Compound & Symmetry & System & Functional & Remark & Result \\
\hline
AlV2O4 & I41md & - & r2SCAN+U & - & G-modulus 95 GPa; Young's modulus E 247 GPa \\
half-Heusler CdLiP & - & - & DFT (r2SCAN) & - & high-frequency dielectric constant ε∞ (r2SCAN) 9.23 \\
As3Mn3Mo & P-1 & - & r2SCAN+rVV10 & the magnetic order is undecided & maximum on-site magnetic moment 3.93 μ_B; volume magnetization μ0M 0.00 T; absolute DOS spin polarization at EF 0.00 %; energy of the lowest non-ferromagnetic order relative to the ferromagnetic state -37 meV per magnetic atom \\
Al35N36Sc & P3m1 & - & hybrid DFT (HSE06) & - & calculated electronic band gap 5.5 eV \\
BBiCrPTe6 & P1 & - & DFT (r2SCAN) & the magnetic order is undecided & net spin moment 0.3 μB per atom \\
YFe2B2 & I4/mmm & (001) surface & DFT (r2SCAN) & - & E_surf 2.1 J/m2 \\
MoN4SiZn2 & Pc & - & DFT (r2SCAN) & - & volume 10 Å3/atom \\
SbSc2Te3 & P4mm & - & r2SCAN+rVV10 & - & calculated electronic band gap 0.0 eV \\
CrGa2Hf6Mn3N2 & Imma & - & r2SCAN+DMFT at 600 K with a fixed double counting & - & magnetic-ion PDOS normalized to the total DOS at the poorer DMFT gap edge (0 when the gap is absent or determined by a wide band) 0.00 % \\
perovskite NaO3Sb & - & - & a fit to the RPA's screening (on r2SCAN's bands) & - & screening parameter μ 1.39 Å⁻¹ \\
BaF11In4Na15O9 & Cm & - & DFT (r2SCAN) & - & net spin moment 0.0 μB per atom \\
Ge2O5Ti2 & Pnma & - & r2SCAN+U & - & ρ_calc 4.26 g cm⁻³; formation energy ΔEcp relative to the most competing phases 102 meV/atom \\